DFT results

[LDA on r2SCAN+rVV10 geometries] polar tetragonal (P4mm) PbZr0.5Ti0.5O3(001) slab between the (001) faces of two short-circuited silver electrodes, 16 cation planes thick, ending in (Zr,Ti)O2 below and PbO above, ordered alloy, fcc Ag strained to fit the film, single domain, polarized toward the top interface (remark: not checked against measurements; sensitive to the k-mesh): out-of-plane electric field in the film (negative if it opposes the polarization) = -2.1 MV/cm
[B3LYP-D4/C-PCM] third transition state in the aqueous cleavage of the B-O bond of B(OH)2-OSi(OH)3 (a cluster model of borosilicate glass) by HF, 1 further explicit water, etchant at 1 mol/L, associative path; at this point: 2 H transfers: B-O distance (bond to the leaving group) = 1.537 Å, magnitude of the imaginary frequency = 202 cm-1